DFT results

[DFT-r2SCAN] Hf₂CSb [R-3m]: density of electronic states at ε_F = 0.45 per eV per atom
[DFT-r2SCAN] Ga₄MgSr₂Ge₃ [P-4m2]: plasma frequency = 3.73 eV, root-mean-square Fermi velocity = 5.36 ×10⁵ m/s, bulk resistivity × electron mean free path = 20.9 ×10⁻¹⁶ Ω m², minimum plasma frequency = 3.21 eV, maximum plasma frequency = 3.96 eV, resistivity scaling figure of merit ρλ for the best axis = 19.7 ×10⁻¹⁶ Ω m²
[DFT-r2SCAN] lithium metatantalate [Pnma]: m_e* = 0.71 m_0
[r2SCAN+rVV10] Ac3OsBr3 [P21/m]: density of states at the Fermi level with spin-orbit coupling = 0.06 per eV per atom
[DFT-r2SCAN] Mn₄YS₈ [R-3m] (remark: metallic, and in good metals electrons carry most of the heat): bulk-to-shear modulus ratio = 1.90, longitudinal elastic wave velocity (v_l) = 4.99 km s⁻¹, shear-wave speed c_s = 2.77 km s⁻¹, v_m = 3.09 km s⁻¹, Debye characteristic temperature = 333 K, κ_L,min = 0.77 W/mK
[DFT-r2SCAN] SnAg₈Ca₃ [R3m]: first-neighbor distance r(Ag–Ag) = 2.78 Å, NN Ca–Ag separation = 3.17 Å, NN Ag–Sn separation = 3.26 Å
[DFT-r2SCAN] Cr6RuSi [Pm-3]: single-crystal elastic constant C11 = 300 GPa, single-crystal elastic constant C12 = 31.8 GPa, single-crystal elastic constant C44 = 112 GPa
[r2SCAN+U shifted to the HSE06 gap] Fr2CoF6 [Fm-3m]: lowest photon energy with direct absorption coefficient α_dir ≥ 10 μm⁻¹ = 4.74 eV, α at 589 nm (direct transitions only) = 0.00 per μm, η_max of an ideal 0.5 μm thick solar cell (direct transitions only) = 0.0 %
[DFT-r2SCAN] InTi₃C [Cmcm]: interband ε_2 at 3 eV = 13, interband ε_2 at 5 eV = 12
[DFT-r2SCAN] Pd4PtAu [P4/mmm]: real permittivity ε′ at 633 nm = -16, imaginary part of the dielectric constant at a wavelength of 633 nm = 19
[DFT-r2SCAN] Sc₄As₃Te [P6₃/mmc]: Sc 3d electron count per atom (filled states) = 1.8, normalized first moment of the occupied Sc 3d projected density of states about E_F = -2.98 eV, As 4s electron count per atom (filled states) = 1.6, normalized first moment of the occupied As 4s projected density of states about E_F = -11.29 eV, As 4p electron count per atom (filled states) = 4.1, normalized first moment of the occupied As 4p projected density of states about E_F = -3.21 eV
[DFT-r2SCAN] Rh₆Ti₃Hf [P2₁/m]: density of states at the Fermi level with spin-orbit coupling = 0.56 per eV per atom, cohesive energy with SOC = 6.00 eV per atom